Crystal & Symmetry & Case & Method & Remark & Result \\
\hline
Ga3AsSb2 & I-4m2 & (100) surface, 10.6 Å film & PET-OMat-S (machine-learned potential) & - & E$_{surf}$ 0.45 J m⁻² \\
KInS$_2$ & R-3m & (11-20) facet, d$_{slab}$ = 5.8 Å & HSE06@PBE & - & calculated minimum direct band gap 2.713 eV \\
TiSiC2 & P3m1 & (11-20) surface, 9.7 Å film & GGA-PBEsol & - & mean NN distance 1.880 Å; film thickness measured between the outermost atomic centers 8.442 Å; minimum interatomic distance 1.792 Å \\
LaAgSb2 & P4/nmm & Bi substituting for Sb (4-fold site), 6.25% Bi & GGA-PBEsol & - & electronic DOS in a window of about ±0.4 eV centered on the Fermi energy 0.292 states/eV per atom \\
rhombohedral YOF & R-3m & (0001) surface, 18.8 Å film & GGA-PBEsol & - & E$_{surf}$ 1.09 J m⁻² \\
ordered W$_{0.5}$Mo$_{0.5}$N & Pmm2 & (110) facet, d$_{slab}$ = 5.0 Å & GGA-PBEsol & - & E$_{surf}$ 2.12 J m⁻² \\
CuAsN$_2$ & I-42d & (110) facet, d$_{slab}$ = 9.6 Å & HSE & - & calculated minimum direct band gap 0.687 eV \\
ordered Sn$_{0.5}$Ge$_{0.5}$Se & Cmc2$_1$ & (110) facet, d$_{slab}$ = 8.3 Å & r²SCAN & - & IP 4.78 eV \\
thortveitite-type In$_2$Si$_2$O$_7$ & - & - & HSE06@PBE & - & calculated maximum bandgap in the neighbourhood of the Fermi energy 4.696 eV; calculated E$_{gap}$ (HOMO-LUMO) 4.696 eV \\
W5Mo & Cmmm & (010) surface, 9.0 Å film & DFT-LDA & doubtful: it includes the strain energy of another functional's geometry & E$_{surf}$ 3.61 J m⁻² \\
NaLiCu$_2$TiSe$_4$ & P-42m & - & r²SCAN & - & mean atomic volume 23.6 A^3/atom \\
IrRhAl$_2$ & P4/mmm & (110) facet, d$_{slab}$ = 8.4 Å & GGA-PBEsol & - & work function Φ 5.04 eV \\
Ni$_3$Te$_2$ & P2$_1$/m & (010) facet, d$_{slab}$ = 7.6 Å & GGA-PBE & - & calculated energy band gap 0.00 eV \\
Co2Cu & P2/m & (001) surface, 12.1 Å film & rev-vdW-DF2 & - & magnetization M 1.09 μB/atom \\
Zn$_4$SO$_3$ & P-43m & neutral Zn-site vacancy, 32-atom simulation cell & GGA-PBE & doubtful: the moment doesn't fit the electron count, so bands are partly filled on this k-mesh & total spin magnetic moment of the cell 1.73 Bohr magnetons; largest on-site spin moment 0.149 Bohr magnetons \\
Pb$_2$GeSiO$_8$ & C2/m & - & DFT-LDA & - & formation enthalpy -1.71 eV per atom \\